First-principles data

At the HSE06 level, LaCa4Mg (space group P4/mmm) shows an E_f of 0.02 eV atom⁻¹.
According to PBEsol, Al2STe2 (space group Imm2) has a static dielectric constant κ of 9.9.
According to PET-OMat-S (machine-learned potential), SrCa2LaIr (space group P4/mmm) has a B0 of 33 GPa.
According to PET-OMAD-S (machine-learned potential), Cd2BeSeTe2 (space group P3m1) has an E_f of -0.40 eV atom⁻¹.